Simulation summary

crystal	space group	case	method	remark	surface energy [J/m²]
kesterite Cu2ZnGeS4	I-4	(100) facet	r2SCAN	-	0.75
Sr6Nb2O11	P1	(10-2) facet	r2SCAN+rVV10	-	1.19
Cu2ZnSiTe2Se2	C2	(101) surface	r2SCAN	-	0.40
CaCdSi2P4	I-4	(102) facet	r2SCAN	-	0.72
Ag3PSe4	Pmn2_1	(110) facet	r2SCAN+rVV10	-	0.36
Bi2Se2S	Pnma	(100) facet	r2SCAN+rVV10	-	0.28
Cu2ZnGeTe2S2	Pmn21	(230) surface	r2SCAN	perhaps lowered by a distortion	0.28
rhombohedral Ni3Se2	R32	(11-23) surface, no spin	r2SCAN	-	0.79
ScHf2NbCo8	R3m	(0001) facet	r2SCAN	-	2.39
Sr2Nb2O7	Cmcm	(010) facet	r2SCAN	-	0.51
stannite Ag2ZnSnS4	-	(112) facet	r2SCAN+rVV10	-	0.64
HfTaRe	Imma	(101) facet	r2SCAN	-	3.17
Ti2V3C5	C2/m	(31-2) facet	r2SCAN	-	1.45
Zr4CoN2	Cmcm	(001) facet	r2SCAN	-	2.27
C40 TaSi2	P6_422	(20-21) facet	r2SCAN	-	2.32
Au2MnAl	Fm-3m	(111) surface	r2SCAN	perhaps lowered by a distortion	1.17
Ag2HgGeTe3S	Cm	(001) facet	r2SCAN	-	0.23
α-GeSe	-	(100) facet	r2SCAN+rVV10	-	0.25
HoIn3	Pm-3m	(110) facet	r2SCAN	-	0.87
Lu2ZrO5	Cmcm	(100) facet	r2SCAN	-	1.03
Sc3Pt2In3	P-62m	(11-20) facet	r2SCAN	-	1.38
CdBeSe2	Pna21	(120) surface	r2SCAN	-	0.39
PrAg2Sn2	I4/mmm	(103) facet	r2SCAN+rVV10	-	0.86
Sr3RuO6	P21/c	(001) surface	r2SCAN	-	0.83